{"formula": "CH2CHCH2O* + O* → CH2CHCHO* + OH* step on the (111) surface of Ni", "xc": "optB88-vdW//rev-vdW-DF2", "remark": "not checked against measurements", "ΔrE for separately adsorbed species [eV]": -0.22}
{"formula": "amorphous In-Ga oxide (In:Ga = 2:1)", "case": "Ga atom (neighbours O at 1.83, 1.84 and 1.88 Å; H at 1.60 Å; nearest metal Ga at 3.10 Å; 1.6 Å from the defect) at an O vacancy holding one H (charge 0; as H on metal; the missing O was bonded to 2 In and 2 Ga; nearest metals Ga at 1.9 Å, Ga at 2.1 Å, In at 2.2 Å, In at 2.6 Å and Ga at 3.4 Å)", "xc": "HSE06 on r²SCAN geometries", "remark": "a learned potential made the glass; the structure isn't a minimum in HSE06; it may ionize in a larger cell; this form is never the stable one in HSE06", "s-channel spin population in the atom's projector augmented-wave sphere [electrons]": 0.018, "np↑ − np↓ within the atomic PAW sphere [electrons]": 0.023, "l = 2 spin population in the atom's PAW augmentation sphere [electrons]": 0.003}
{"formula": "indium gallium oxide (amorphous, 1 In per 2 Ga)", "case": "O atom (bonded to 3 Ga; 3.73 Å from the defect) at interstitial H (charge -1; as H on metal; nearest metals Ga at 1.5 Å, In at 2.7 Å, Ga at 2.8 Å, Ga at 3.5 Å and Ga at 3.6 Å)", "xc": "r²SCAN", "remark": "not checked against measurements; a learned potential made the glass; usually not the lowest form at this charge; includes a lasting rearrangement of the glass; without the cell's charged background, about 0.2 eV higher per unit of positive charge; with the core hole its sign may differ", "O 1s binding energy shift without final-state effects, relative to the O average in the defect-free film [eV]": 0.22, "initial-state O 1s core-level binding energy shift relative to the same atom in the defect-free structure [eV]": 0.01}
{"formula": "amorphous In-Ga-Zn oxide (In:Ga:Zn = 1:1:2)", "case": "In atom (bonded to 5 O and 1 H; to 6 O without the defect; 2.40 Å from the defect) at an O vacancy holding one H (charge +1; as H on metal; the missing O was bonded to 2 In and 2 Zn; nearest metals Zn at 1.7 Å, In at 2.2 Å, In at 2.5 Å, Zn at 2.7 Å and Ga at 3.2 Å)", "xc": "LAK on r²SCAN geometries", "remark": "such values missed their lab check, which had only other elements; a learned potential made the glass", "indium-115 quadrupolar coupling C_Q [MHz]": 157}
{"formula": "SiHCl3 adsorbed on the Ni/Si-terminated (111) surface of NiSi precovered with Ni at 7.8 nm⁻²", "case": "in-plane cell area 1.16 nm²", "xc": "optB88-vdW//rev-vdW-DF2", "remark": "the same calculation in rev-vdW-DF2 missed its lab check on clean surfaces; an adsorbed state may be short-lived; it may split as it lands", "adsorption energy ΔE_ads (exothermic negative) [eV]": -1.57}
{"formula": "the gas-phase insertion WF6 + SiHCl → W(SiHClF)F5", "xc": "ωB97X-D3(BJ)", "d(W–F) of the broken bond in the product [Å]": 3.41, "W-F Mayer BO (cleaved bond, product)": 0.02, "r(W–Si) for the bond formed in the product [Å]": 2.55, "W–Si Mayer bond order in the product (new bond)": 0.88, "r(Si–F) for the bond formed in the product [Å]": 1.59, "Si–F Mayer bond order in the product (new bond)": 1.15}
{"formula": "N vacancy close to the Si3N4/Al0.25Ga0.75N interface for the two polar orientations of Al0.25Ga0.75N", "case": "5.0 Å into the amorphous Si3N4 from interface 1, the metal face, (0001), of Al0.25Ga0.75N against Si3N4, at a site bonded to 3 Si, Fermi level at the VBM of Al0.25Ga0.75N, against N2 molecules", "xc": "HISS", "remark": "one site in one model; includes a wider rearrangement of the stack; not checked against measurements", "formation energy of the +1 charge state [eV]": -3.66, "formation energy of the 0 charge state [eV]": -0.63, "formation energy of the -1 charge state [eV]": 3.09}
{"formula": "gaseous SiH3(OAc)", "case": "name: (acetato)silane", "xc": "binary-encounter-Bethe (BEB) theory on G0W0 levels//ωB97X-D3(BJ)", "remark": "not checked against measurements", "electron energy at which the ionization cross section peaks [eV]": 81}
{"formula": "Si0.5Ge0.5(100) with OH on the Si atom and H on the Ge atom of every dimer, alternating sides along the row", "case": "band of the antisymmetric Hf-N stretch of N bonded to two C and Hf (mixed with the rock of CH3 bonded to N; symmetric N-C stretch of CH3 bonded to N; 2 modes per cell) at the reacting site after the step O-H* + Hf(NMe2)4 → O-Hf(NMe2)3* + HNMe2, in-plane cell area of 1.2 nm²", "xc": "rev-vdW-DF2", "remark": "not checked against measurements; one random arrangement of the alloy; the product may have lower forms", "absolute IR intensity A per cell (E-field perpendicular to the surface) [km/mol]": 0.9}
{"formula": "β-Ga2O3", "sg": "C2/m", "case": "C on O's site next to a vacancy of O, on the O site with 4 Ga neighbours at a mean 2.01 Å and the O site with 3 Ga neighbours at a mean 1.87 Å, net spin 1 μB at charge -1 and 0 μB at charge -2, in a metastable form at charge -1", "xc": "DD-r²SCAN", "remark": "one charge is never the lowest (negative U); such barriers missed their lab check, and real ones can be far lower", "classical electron capture barrier at charge -1 from the configuration coordinate diagram [eV]": 0.01, "Marcus barrier for electron capture in charge state -1 [eV]": 0.03}
{"formula": "2H-MoSe2:Os (P63/mmc, [Os] = 6.7×10²⁰ cm⁻³, 4.17% of Mo sites)", "case": "bulk layered host, neutral dopants in periodic supercell geometry, lattice held at undoped r2SCAN+rVV10 values, site sym. mm2, w/o SOC", "xc": "HSE06 on r²SCAN+rVV10 geometries", "remark": "not checked against measurements; another form is close in energy, and other methods may prefer it; one dopant per cell can't show mixed charge states", "number of free charge carriers in the host bands per impurity atom": 0.00}
{"formula": "NbF4 + tBu⁺ fragmentation channel of gaseous Nb(tBu)F4 under electron impact, with 2 e⁻ outgoing", "xc": "PBE0-D3(BJ)//ωB97X-D3(BJ)", "remark": "not checked against measurements", "thermochemical onset at 0 K [eV]": 8.63}
{"formula": "sapphire (Al2O3)", "case": "complex of Ge incorporated on the Al sublattice and Ca incorporated on the Al sublattice, charge +1, spin 1/2, about C1 symmetry, nucleus: Al with 6 O at 1.80 to 2.01 Å, 1.99 Å from the atom with the most spin", "xc": "DD-PBE0 on HSE06 geometries", "remark": "the isotropic part lacks core polarization", "²⁷Al isotropic hyperfine coupling constant [MHz]": -16.4, "²⁷Al dipolar hyperfine coupling b (A∥ = a_iso + 2b) [MHz]": 0.51}
{"formula": "bilayer MoSi2N4 with parallel layers, slid halfway from AbBcBbA BcCaCcB toward AbBcBbA CaAbAaC stacking", "case": "out-of-plane pressure of 4 GPa, stacking labeled bottom to top, anions in uppercase", "xc": "r²SCAN+rVV10", "remark": "not checked against measurements", "energy (enthalpy) relative to AbBcBbA BcCaCcB stacking [meV per unit cell]": 25.76, "interlayer distance between facing atomic planes [Å]": 2.807}
{"formula": "amorphous La2Si2O7", "case": "one Ne atom, at one cell's bottleneck, in a ring of 4 La and 4 O atoms, centred 1.61 Å from the nearest atom of the undisturbed glass, closest contact Ne to O 2.23 Å", "xc": "PBE0-D3(BJ) on r²SCAN+rVV10 geometries", "remark": "not checked against measurements; a learned potential made the glass; bonds of the glass change", "permeation energy barrier ΔE_perm (top of the easiest pathway through the glass, with the free gas as zero) [eV]": 1.42, "activation energy for diffusion, from the most stable site to the top of the easiest path through the glass [eV]": 1.18}
{"formula": "gallium zinc oxide (amorphous, 1 Ga per 2 Zn)", "case": "O atom (bonded to 1 Ga and 3 Zn at 1.86 to 2.04 Å), quenched structure 4, no defects", "xc": "r²SCAN with semicore states", "remark": "such values missed their lab check; a learned potential made the glass", "¹⁷O quadrupolar coupling constant C_Q [MHz]": 2.49}